DFT results

HSE06 predicts that monoclinic SrAg2Te2 in C2/c, #15 has a calculated band gap of 1.82 eV.
HSE06 gives a rhombohedral Li4SrBi2(11-20) slab in R-3m, #166 (d_slab = 7.2 Å) a calculated band gap of 0.85 eV.
HSE06 predicts that an orthorhombic PtSnTe(100) slab in Pca21, #29 (d_slab = 6.5 Å) (remark: doubtful) has a calculated band gap of 0.24 eV.
HSEsol gives monoclinic Ta2Nb9 in C2/m, #12 a calculated band gap of 0.00 eV.